First-principles data

Rh(acac)2 adsorbed on Si-precovered Rh(111) (15.9 Si/nm²), 1.57 nm² cell, acac: acetylacetonate by RPBE//rev-vdW-DF2 (remark: the same calculation in rev-vdW-DF2 missed its lab check on clean surfaces) => reaction energy to form it from solid rhodium and gaseous CH₄, H₂O and H₂ 12.58 eV
low-density a-InGaZnO₄ (ρ = 5.24 g/cm³), O atom (bonded to 2 In and 2 Zn at 2.05 to 2.23 Å), quenched sample no. 7, free of defects by r2SCAN (remark: such values missed their lab check; a learned potential made the glass) => ¹⁷O quadrupole coupling C_Q (eQV_zz/h) 6.05 MHz, quadrupolar asymmetry parameter ηQ 0.44
gas-phase reaction Ru(EtCp)(dmpd) + NH3 → Ru(dmpd)(NH2) + EtCpH, dmpd: 2,4-dimethylpentadienyl by ωB97M-V//PBE0-D3(BJ) (remark: not checked against measurements; the saddle lies below the separated products; the barrier from the reactants' complex may be much higher) => one-step activation enthalpy at 298 K relative to the separated reactants 200.5 kJ mol⁻¹, Gibbs free energy of activation at 298 K and 1 bar (one step, relative to separated reactants) 248 kJ mol⁻¹, Gibbs free energy of activation at 500 K and 1 bar (one step, relative to separated reactants) 281 kJ mol⁻¹, Gibbs free energy of activation at 700 K and 1 bar (one step, relative to separated reactants) 314 kJ mol⁻¹
bare, unpassivated (110) RuAl, surface Ru atom (bonded to H, 6 Al and 4 Ru, and to C of the adsorbate; 0.1 Å above the adsorbate-free surface's top heavy atom; one of 2 alike) beside reacted Ru(EtCp)2 (split into C14H17Ru (on Al and Ru) and H (on Ru)), adsorbate coverage of 1.00 per nm² by r2SCAN+rVV10 (remark: other products may be lower) => Ru–H bond length 2.01 angstrom, min. Ru-Al bond distance 2.55 angstrom, length of the longest ruthenium–aluminum bond 2.65 angstrom, smallest bond length d(Ru–Ru) 3.00 angstrom, max. Ru-Ru bond distance 3.05 angstrom, surface–adsorbate Ru–C bond length 2.29 angstrom
Zn at the [1-210](10-12) STGB in hcp Ru (tilt axis [1-210], boundary plane (10-12)), areal solute density 1/0.69 nm⁻² by RPBE (remark: only its sign in r2SCAN was checked against measurements) => free-surface minus interface segregation energy per solute atom (Rice-Wang, negative = embrittling), with the solute at its as-cleaved surface site -0.61 eV
reaction of [Zn(H₂O)₆]²⁺ with C₆H₄NO₂⁻ in water to give [Zn(C₆H₄NO₂)(H₂O)₄]⁺ and 2 H₂O, ligand, in any protonation state: picolinate by DLPNO-CCSD(T)/CBS//B3LYP-D4 plus ωB97M-V/SMD solvation with no outer waters (remark: the same calculation in ωB97M-V/SMD missed its lab check; the method's mean absolute error on like measurements is 9.5 log units) => log10 of the stability constant at 25 °C 12.7
amorphous HfO2 with 6.7 OH per nm², reaction C6H6N* + H2 → aniline + H* at a full inhibitor layer of aniline (bound by aniline + OH* → C6H6N* + H2O; 4.2 per nm²), 1.19 nm² cell by rev-vdW-DF2//r2SCAN+rVV10 (remark: r2SCAN+rVV10 missed its lab check on layers' densities and losses; one patch of a glass that a learned potential made) => ΔEr for forming the adsorbed products from the non-interacting reactants 0.90 eV, reaction energy from the separated reactants to the separated products 1.39 eV, energy cost of desorbing the volatile by-product 0.49 eV
B-doped layered hexagonal AlN (4.17% of cation sites, layers held flat), epitaxially strained to the (0001) plane of the wurtzite phase at -3% biaxial strain, single Al₄₆B₂N₄₈ SQS by PBEsol (remark: not checked against measurements) => a lattice parameter 2.998 angstrom, c-axis lattice parameter 4.738 angstrom
the gas-phase reaction Hf(CH3O)(MeCp)2(CH3) + SiH3NHSiH3 → Hf(N(SiH3)2)(CH3O)(MeCp)(CH3) + MeCpH, second reactant: a molecular model of an imide bridge; surface modeled: silicon nitride; MeCpH: 1-methylcyclopentadiene by transition-state theory with Eckart tunneling on ωB97M-V//ωB97X-D3(BJ) (remark: not checked against measurements) => log10 P_rxn (per collision, T = 100 °C, high-pressure limit) -23.1, log10 P_rxn (per collision, T = 200 °C, high-pressure limit) -19.8, log10 P_rxn (per collision, T = 300 °C, high-pressure limit) -17.6, log10 P_rxn (per collision, T = 400 °C, high-pressure limit) -16.0
SiH₂Cl₂ on the bare In₀.₅Ga₀.₅As(110) surface, coverage 0.69 per nm², reacted: split into SiH2Cl (on As) and Cl (on Ga), 1 Si-Cl bond opened by ωB97M-V//r2SCAN+rVV10 (remark: the same calculation in r2SCAN+rVV10 missed its lab check; the alloy is an ordered stand-in; other products may be lower) => ΔE_ads, reactive, from the gas phase (exothermic < 0) -1.30 eV
gaseous WO(OMe)2⁻, doublet, anion of: dimethoxooxotungsten by ωB97X-D3(BJ) => zero-point vibrational energy (ZPVE) 2.303 eV
monoclinic ZrO₂, C_{O}–V_{O} center, charge -1, spin 1/2, on the O site with 4 Zr at a mean 2.21 Å and the O site with 3 Zr at a mean 2.09 Å, about C1 symmetry, nucleus: O with 3 Zr at 2.04 to 2.16 Å, 3.79 Å from the atom with the most spin by HSE06 => ¹⁷O isotropic hyperfine coupling constant -5.73 MHz, axial component of the ¹⁷O hyperfine tensor, (A∥ − A_iso)/2 -1.58 MHz, ¹⁷O quadrupolar coupling constant CQ 0.95 MHz, electric field gradient asymmetry parameter 0.50, integrated spin magnetization in the atom's Voronoi volume 0.031 electrons, Ns↑ − Ns↓ in the atom's PAW sphere 0.001 electrons